{"formula": "Cs4Ni3Cr3S8", "sg": "Cmm2", "xc": "GGA-PBE", "ΔHf [eV per atom]": -0.78}
{"formula": "LuFe2Ge2", "sg": "P4/nmm", "xc": "r²SCAN", "V/N [Å³ per atom]": 16.1}
{"formula": "YPtSi", "sg": "Pnma", "xc": "r2SCAN, from the Fermi surface", "⟨ωp⟩ [eV]": 4.03}
{"formula": "TlCuMnTe2", "sg": "Cc", "xc": "r²SCAN", "theoretical direct band gap [eV]": 1.34}